Calculations on V₆AlGa (P4̄m2) with r2SCAN meta-GGA yield a formation energy from the elements of -0.2 eV/atom.

Calculations on Mn2O3 (Ia-3) with DFT-LDA yield a formation energy from the elements of -1.8 eV/atom. Experiment gives Mn2O3 (Ia-3) a formation enthalpy of -958 kJ/mol (cubic, 298 K).

With BLYP, we obtain for HfSc₃Ru₆Ni₂ (R3m) (remark: doubtful: it includes the strain energy of another functional's geometry) a formation energy from the elements of -0.4 eV/atom.

Calculations on PtPd4Zn5 (P4/mmm) with DFT (PBEsol) yield a formation energy from the elements of -0.6 eV/atom.

Calculations on TiMn₂Mg (P4/mmm) with DFT (PBEsol) (remark: doubtful) yield a formation energy from the elements of 0.2 eV/atom.

Calculations on RuCu₃Al₃ (R3m) with PET-OMat-S (machine-learned potential) yield a formation energy from the elements of -0.2 eV/atom.

Calculations on GaB2Sb3 (Imm2) with PET-MAD-S 1.6 (machine-learned potential) yield a formation energy from the elements of 0.2 eV/atom.

With DFT (PBEsol), we obtain for Sn₇Ge₄C (P3m1) a formation energy from the elements of 0.4 eV/atom.

Calculations on Ta4Fe2B (Fd-3m) with DFT (PBE) yield a formation energy from the elements of -0.3 eV/atom.

Calculations on BaSr₂S₃ (C2/c) with DFT (PBEsol) yield a formation energy from the elements of -2.2 eV/atom.

With r2SCAN meta-GGA, we obtain for Cu₃S₂Se (R3m) a formation energy from the elements of -0.2 eV/atom.

Calculations on Sr6ZnAl (Cmmm) with DFT (PBEsol) yield a formation energy from the elements of -0.1 eV/atom.

With mBEEF, we obtain for CSe₂ (Pna2₁) (remark: doubtful: it includes the strain energy of another functional's geometry) a formation energy from the elements of 0.7 eV/atom.

Calculations on Ni2Cu3Au3 (P2/m) with r2SCAN meta-GGA yield a formation energy from the elements of 0.1 eV/atom.

With r2SCAN meta-GGA, we obtain for CdHgSeTe (P3m1) a formation energy from the elements of -0.4 eV/atom.

With SevenNet-0 (machine-learned potential), we obtain for Be₂Zn₃Se₃Te₂ (R3m) a formation energy from the elements of -0.6 eV/atom.